Computed values

[r2SCAN] SrAu₂GaSn in I4̄m2: DOS at EF = 0.40 per eV per atom
[r2SCAN] ZrPd₅Au₆ in Cmmm: DOS at EF = 0.41 per eV per atom